Cd$_{2}$ZnSe$_{3}$ [Imm2] by r2SCAN+rVV10 → modulus of rigidity (G) 18 GPa, modulus of elasticity in tension 50 GPa
ordered W$_{0.5}$Mo$_{0.5}$S$_{2}$ [Pmma], temperature: 300 by r2SCAN+D4 → c-axis phonon thermal conductivity κ$_{ph}$ at T = 300 K (Boltzmann transport equation, r²SCAN meta-GGA) 73.10 W m-1 K-1
Ca3YPd4 [Im-3m] by r2SCAN meta-GGA → net magnetization 0.00 μ_B/atom
LiSrAs [P-6m2], temperature: 300, grain: 50 by Boltzmann equation in PET-MAD, on a structure that the potential relaxed and DFT didn't → direction-averaged κ$_{L}$ for 50 nm grains at 300 K from the phonon BTE with an MLIP 3.05 W m-1 K-1